When Mn migration by the interstitial mechanism in ZrB2 [P6/mmm] is calculated with DFT (r2SCAN) (remark: not checked against measurements; may not be converged with the cell's size), the formation energy of the highest transition state for Mn migration, referenced to bulk Mn is 9.64 eV. We ran PBEsol on r²SCAN geometries on diffusion of interstitial Mn in TiB2 (titanium diboride) [P6/mmm, no. 191] (remark: not checked against measurements; may not be converged with the cell's size) and found that its formation energy of the highest transition state for Mn migration, referenced to bulk Mn is 8.62 eV. We ran optB86b-vdW on r²SCAN geometries on diffusion of interstitial W in TaN (tantalum mononitride) [P-62m, no. 189] (remark: not checked against measurements; may not be converged with the cell's size) and found that its formation energy of the highest transition state for W migration, referenced to bulk W is 12.08 eV. When diffusion of interstitial Si in Hf (hafnium metal) [P63/mmc, no. 194] is calculated with RPBE on r²SCAN geometries (remark: not checked against measurements), the formation energy of the highest transition state for Si migration, referenced to bulk Si is 1.78 eV. We ran DFT (r2SCAN) on diffusion of interstitial Cd in WSi2 (tungsten silicide) [I4/mmm, no. 139] (remark: not checked against measurements; may not be converged with the cell's size; a lower, disordered structure isn't counted) and found that its formation energy of the highest transition state for Cd migration, referenced to bulk Cd is 9.45 eV.